Calculated properties

## Ni5Al3(1 0 0) (Pbam), 9.9 Å slab
r2SCAN-L results
remark: doubtful: it includes the strain energy of another functional's geometry
γ_surf: 2.2 J m-2

## CrPt4 (C2/m), neutral Cr vacancy, 30-atom cell
DFT (PBEsol) results
DOS within ~0.4 eV of EF: 1.246 states/eV per atom
spin polarisation in the vicinity of the Fermi level: 3.69 %
total spin magnetic moment of the cell: 2.685 Bohr magnetons
maximum spin magnetic moment on a single atom: 2.396 Bohr magnetons

## Ga8N3P3Sb2 (P1), C substituting for N (C(N)) (site 3 of 3), sublattice concentration 1/6
HSE06 hybrid DFT results
DOS within ~0.4 eV of EF: 0.052 states/eV per atom

## GdPtP (P-6m2), (11-20) surface, 8.2 Å film
r2SCAN meta-GGA results
remark: doubtful: it includes the strain energy of another functional's geometry
γ_surf: 1.5 J m-2

## Sr2AgSn5 (I4mm)
r2SCAN meta-GGA results
DOS within ~0.4 eV of EF: 0.378 states/eV per atom

## AgPdAl3 (P3m1)
HSE06 hybrid DFT results
cell volume per atom: 17 Å3/atom

## GaAl2C (P63/mmc)
GAM results
DOS within ~0.2 eV of EF: 0.253 states/eV per atom

## Rb2PoBr6 (Fm-3m), (111) surface, 18.7 Å film
TASK results
E_vac − E_CBM: 3.1 eV

## Ga2SeS (R3m), 2D form, thickness of 4 layers
HSE06@PBE results
remark: doubtful
ionization potential: 5.3 eV

## SrMg2InGe (I4mm), (100) surface, 4.5 Å film
HSEsol results
remark: doubtful: it includes the strain energy of another functional's geometry
γ_surf: 0.9 J m-2

## Fe3Si4(0 0 1) (C2/m), 8.9 Å slab
DFT (PBEsol) results
DOS within ~0.2 eV of EF: 0.735 states/eV per atom
spin polarisation in the vicinity of the Fermi level: -21.50 %
maximum spin magnetic moment on a single atom: 1.539 Bohr magnetons

## Li2UN2(11-20) (P-3m1), 5.2 Å slab
r2SCAN+SOC results
magnetization M: 0.1 μB/atom

## Ga7P6As (Cm), neutral As antisite on the P site (As(P)) (site 6 of 6), 28-atom supercell, referenced to the pure elements
r2SCAN meta-GGA results
energy of formation: 0.2 eV

## Ir4BiSb3Se4 (R3)
r2SCAN meta-GGA results
onset energy of strong light absorption (abs. coeff. 10/μm): 1.766 eV
optical reflectivity at a wavelength of 589 nm: 50.19 %
RI at 589 nm: 5.481
extinction coefficient k at 589 nm: 1.420
RI at 193 nm: 1.780
extinction coefficient k at 193 nm: 2.443

## Ta5Ru6Pt (C2/m)
r2SCAN meta-GGA results
cell parameter a: 8.049 Å
unit cell dimension b: 12.77 Å
c-axis length: 4.285 Å

## titanium trialuminide (I4/mmm), Re substituting for Ti (Re(Ti)) (site 1 of 2), x_Re = 12.5%
revTPSS results
DOS within ~0.4 eV of EF: 0.439 states/eV per atom

## Sr2Cu3Ga4Ge (P-4m2)
WC results
DOS within ~0.4 eV of EF: 0.390 states/eV per atom

## In3AlAsSb3 (P3m1)
DFT-LDA results
DOS within ~0.4 eV of EF: 0.068 states/eV per atom

## CrNi3 (P63/mmc), neutral Ni-on-Cr antisite, 24-atom cell, Ni-rich
r2SCAN meta-GGA results
energy of formation: 0.6 eV

## In5AlN2As4 (P3m1), neutral N vacancy (V(N)) (4-fold site), 36-atom simulation cell
r2SCAN+rVV10 results
DOS within ~0.4 eV of EF: 0.152 states/eV per atom

## ZnFePO5 (P-1)
HISS results
calculated largest gap near EF: 4.461 eV
calculated energy separation between the highest filled and lowest empty states: 4.461 eV
maximum spin magnetic moment on a single atom: 4.172 Bohr magnetons

## Pt8PdAl2(0 0 1) (C2/m), 11.9 Å slab
optB88-vdW results
calculated Eg: 0.0 eV

## Co3PtNi3 (P63/m), (0001) surface, 6.1 Å film
r2SCAN+rVV10 results
remark: doubtful: it includes the strain energy of another functional's geometry
γ_surf: 2.4 J m-2

## Sc2SbBi(1 0 0) (Pbcm), 8.3 Å slab
r2SCAN+SOC results
DOS within ~0.2 eV of EF: 0.215 states/eV per atom